Calculated properties

* W$_{2}$B$_{3}$ (Imm2, no. 44), (0 1 0)-oriented surface, film thickness 12.3 Å: HISS vacuum work function 4.97 eV
* NiCu$_{2}$Al$_{2}$, (010) surface slab, ~7 Å slab cut parallel to {001} of the tetragonal parent structure, with Sn occupying the outermost Al sites: DFT-PBEsol vacuum work function 4.44 eV